First-principles data

La₂Pd₂GaAs (space group P6̄m2) / PBEsol / incompressibility 91 GPa
Be₂Al₂Si₂P₅N (space group P1), -1.2% uniaxial strain parallel to [100] / M08-HX / calculated VBM–CBM gap 3.83 eV